{"formula": "Ge(100)-(2×1), with one Br on each dimer atom", "case": "etch step (*Ge)2(*GeBr)GeBr + HF(g) → (*Ge)2(*GeBr)GeF + HBr(g) (HF replacing Br), 1.28 nm² cell", "xc": "r2SCAN+rVV10", "bond length d_Ge–F in the product for the bond formed in the reaction [Å]": 1.75}